BiBO3 in P21/c by r²SCAN → κL along the highest-κ direction at 300 K (r2SCAN, BTE) 2.44 W m-1 K-1
Li8SiO6 in P63cm by HSE06 → theoretical smallest valence-to-conduction band separation at the same k-point 6.49 eV, mass per unit volume 2.24 g/cm3, energy relative to competing phases -8 meV per atom